Calculated properties

[r2SCAN] Cd₄SnS₄Se [R3m], neutral cadmium antisite on the sulfur site (site 1 of 4), 30 atoms per supercell, pure elements as reference: defect formation enthalpy ΔHf = 3.50 eV
[PET-OMat-S (machine-learned potential)] ZnInGaSe₃Te [P1], neutral indium self-interstitial, 35 atoms per supercell, pure elements as reference: defect formation enthalpy ΔHf = 1.34 eV
[r2SCAN] Cd₃Ga₂HfO₈ [Cm], neutral hafnium antisite on the cadmium site (site 3 of 3), 28 atoms per supercell, pure elements as reference: defect formation enthalpy ΔHf = -4.07 eV
[r2SCAN] Sr2As [I4/mmm], neutral Sr vacancy (8-fold site), 30-atom cell, As-rich: defect formation enthalpy ΔHf = -1.95 eV
[TM] YFeC [P4₂/mmc], neutral carbon vacancy, 24 atoms per supercell, pure elements as reference (remark: doubtful: it includes the strain energy of another functional's geometry): defect formation enthalpy ΔHf = 1.60 eV
[PBEsol] VRhSb [F-43m], neutral Sb-on-Rh antisite, 24-atom cell, from the pure elements: defect formation enthalpy ΔHf = 4.93 eV
[PET-MAD-S 1.6 (machine-learned potential)] Zr2Sn [I4/mcm], neutral Sn vacancy, 24-atom cell, Zr-rich: defect formation enthalpy ΔHf = 1.24 eV
[r2SCAN] Pb₇Se₆Te [R-3m], neutral selenium antisite on the lead site (site 3 of 4), 42 atoms per supercell, pure elements as reference: defect formation enthalpy ΔHf = 2.77 eV